DFT results

Within PBEsol, Cd5MgS3Te3 [Cm] is found to have a volume of 28.6 Å³ per atom. Within PBEsol, Sc4Ni6SnGe3 [Pm] (at 4.5 GPa) is found to have a DOS within ~0.4 eV of EF of 0.634 states/eV per atom.